tetragonal copper manganese arsenide in P4/nmm; r²SCAN; reflectance (450 nm): 50 %; reflectance (550 nm): 53 %; reflectance (633 nm): 53 %; reflectance (650 nm): 53 %
AuGeSe in Pca21; r²SCAN; computed band gap with spin-orbit coupling: 0.00 eV